| crystal | space group | system | functional | result |
|---|---|---|---|---|
| Sc5Pt2Sb | I4/mcm | - | r²SCAN | reflectance dip wavelength 510 nm; minimum reflectance of the dip 35 % |
| La2Pd3AuAs4 | P-4m2, no. 115 | - | r²SCAN | lanthanum 5d occupation number per atom 2.1; occupied La 5d band center relative to the Fermi level -3.00 eV; lanthanum 4f occupation number per atom 0.2; occupied La 4f band center relative to the Fermi level -1.92 eV; palladium 4d occupation number per atom 9.2; occupied Pd 4d band center relative to the Fermi level -3.69 eV |
| Ba5Sr7Ca | C2/m, no. 12 | - | r²SCAN | average Bader volume per Ba atom 56.2 Å3; average Bader volume per Sr atom 60.8 Å3; average Bader volume per Ca atom 68.2 Å3 |
| IrTe5 | C2/m | - | r2SCAN+rVV10 | iridium 5d occupation number per atom 8.0; occupied Ir 5d band center relative to the Fermi level -2.99 eV; tellurium 5s occupation number per atom 1.9; occupied Te 5s band center relative to the Fermi level -11.58 eV; tellurium 5p occupation number per atom 4.0; occupied Te 5p band center relative to the Fermi level -3.44 eV |
| ordered CsCd0.5Zn0.5Cl3 | Fm-3m, no. 225 | - | r2SCAN+rVV10 | zz component of the Cs electric-field-gradient tensor in its principal axis system 0.00 ×10²¹ V/m²; zz component of the Cd electric-field-gradient tensor in its principal axis system 0.00 ×10²¹ V/m²; zz component of the Zn electric-field-gradient tensor in its principal axis system 0.00 ×10²¹ V/m²; zz component of the Cl electric-field-gradient tensor in its principal axis system 13.8 ×10²¹ V/m²; ηQ(Cl) 0.00; magnitude of the Cl quadrupole coupling constant 27.2 MHz |
| TlC3H2S | P-1, no. 2 | - | r²SCAN | ⟨q_Bader⟩(Tl) 0.62 e; ⟨q_Bader⟩(C) -0.09 e; ⟨q_Bader⟩(H) 0.05 e; ⟨q_Bader⟩(S) -0.45 e |
| PuIr4B4 | P42/n, no. 86 | iridium-193 Mössbauer spectra | r²SCAN | Ir isomer shift δ (vs. Ir metal) 0.14 mm/s |
| Ta6MoPt | I4/mmm | - | r²SCAN | density of states at the Fermi level with spin-orbit coupling 0.56 per eV per atom |
| Ba2Pd5P | I4mm, no. 107 | - | r²SCAN | abs. cross section per particle volume (small sphere in water, 400–700 nm) 16 μm²/μm³; abs. cross section per particle volume (small sphere in water, 700–1350 nm) 6.7 μm²/μm³ |
| Zr2Pd2Ga3 | C2/m | - | r²SCAN | zirconium 4d occupation number per atom 2.9; occupied Zr 4d band center relative to the Fermi level -2.15 eV; palladium 4d occupation number per atom 9.2; occupied Pd 4d band center relative to the Fermi level -3.67 eV; gallium 4s occupation number per atom 1.0; occupied Ga 4s band center relative to the Fermi level -7.28 eV |
| Pt4SnSb3 | Pmm2, no. 25 | - | r²SCAN | atomic volume 20.7 A^3/atom |
| Y3FeAl3Ge2 | P-62m, no. 189 | - | r²SCAN | shear modulus μ 71.8 GPa; modulus of elasticity 170 GPa; Poisson ratio 0.19; ρ 5.19 g cm⁻³; bulk modulus under hydrostatic loading 89.5 GPa; elastic anisotropy index Aᵁ 0.31 |
| ScZr5 | Amm2, no. 38 | - | r²SCAN | scandium 3d occupation number per atom 1.8; occupied Sc 3d band center relative to the Fermi level -1.11 eV; zirconium 4d occupation number per atom 3.1; occupied Zr 4d band center relative to the Fermi level -1.38 eV |
| C2H6N6O2 | Cc, no. 9 | - | r2SCAN+rVV10 | elastic modulus c46 6.9 GPa |
| Zr4CuO2 | Cmcm, no. 63 | - | r²SCAN | atomic volume 15.2 A^3/atom |
| Ba4P2O | I4/mmm, no. 139 | - | r2SCAN+rVV10 shifted to the HSE06 gap | refractive index in the long-wavelength limit 2.68; ε_inf 7.20; n(589 nm) 3.07; long-wavelength birefringence 0.078; birefringence at a wavelength of 589 nm 0.101; threshold energy for direct absorption of 1 per micrometer 1.31 eV |